{"compound": "monoclinic Sc3Te2S2", "space_group": "C2/m", "method": "the bands' velocities (r²SCAN, with PBEsol's spin-orbit correction)", "plasma frequency ωp (r²SCAN, with any spin-orbit correction) [eV]": 2.77}
{"compound": "D022 TaNi3", "method": "the bands' velocities (r²SCAN, with PBEsol's spin-orbit correction)", "plasma frequency ωp (r²SCAN, with any spin-orbit correction) [eV]": 4.30}
{"compound": "orthorhombic Rb3Au7", "space_group": "Cmmm", "method": "the bands' velocities (r²SCAN, with PBEsol's spin-orbit correction)", "plasma frequency ωp (r²SCAN, with any spin-orbit correction) [eV]": 3.13}
{"compound": "tetragonal BiIn4Te3", "space_group": "I4/mmm", "method": "the bands' velocities (r²SCAN, with PBEsol's spin-orbit correction)", "plasma frequency ωp (r²SCAN, with any spin-orbit correction) [eV]": 5.62}
{"compound": "hexagonal SrAu4Zn6", "space_group": "P-6m2", "method": "the bands' velocities (r²SCAN, with PBEsol's spin-orbit correction)", "plasma frequency ωp (r²SCAN, with any spin-orbit correction) [eV]": 5.25}
{"compound": "tetragonal Hf4ZrC4", "space_group": "I4/m", "method": "the bands' velocities (r²SCAN, with PBEsol's spin-orbit correction)", "plasma frequency ωp (r²SCAN, with any spin-orbit correction) [eV]": 3.33}
{"compound": "trigonal Ba2Ga3Sn", "space_group": "P3m1", "system": "spin-orbit: if heavy", "method": "the bands' velocities (r²SCAN, with PBEsol's spin-orbit correction)", "plasma frequency ωp (r²SCAN, with any spin-orbit correction) [eV]": 2.16}
{"compound": "ZrSnGe", "space_group": "Cmcm", "method": "the bands' velocities (r²SCAN, with PBEsol's spin-orbit correction)", "plasma frequency ωp (r²SCAN, with any spin-orbit correction) [eV]": 3.39}